Calculated properties

| crystal | space group | system | method | remark | result |
|---|---|---|---|---|---|
| rhombohedral Bi3 In3 S8(0001) | R-3m, #166 | top layer a half layer of In, then In and 4 S | r²SCAN+rVV10 | - | E_surf 0.2 J/m² |
| Al4(P2S6)3 | C2 | Cl on S's site, site 4c at 0.08 0.02 0.76 | r²SCAN+rVV10 with HSE06 band edges | further charges may be stable | zero-phonon transition energy for hole capture by the q = -1 defect 1.80 eV; Franck–Condon shift for hole capture at charge -1 0.57 eV; average phonon energy ⟨ħω⟩ for hole trapping at a defect of charge -1 31 meV; Huang–Rhys factor (lower bound) for hole capture in the -1 charge state 18.2; classical barrier for nonradiative hole capture in charge state -1 0.66 eV; emission peak energy for radiative hole capture in charge state -1 1.23 eV |